First-principles data

crystal; space group; case; method; result
tetragonal ordered Sc0.5Ga0.25Al0.25N; P4/mmm; at 3 GPa; BEEF-vdW; volume 10 Å³ per atom
orthorhombic CaCoAgGe2; F222; -; hybrid DFT (HSE06); calculated bandgap 0.0 eV
Mg2TaIn; P4/mmm; -; DFT (r2SCAN); "phonon resistivity ρ_ph perpendicular to c at T = 300 K 11.66 micro-ohm cm; phonon-induced electrical resistivity in the c direction at 300 K 11.81 micro-ohm cm; electron-phonon coupling parameter 0.139; electron mean free path λ (300 K) 18.31 nm"
tetragonal Al2S3; I4_1md; -; DFT (PBEsol); "lowest optical-branch frequency at the BZ center (negative for an imaginary mode) 82.74 cm⁻¹; κ_L along the c axis at 300 K 4.854 W/mK"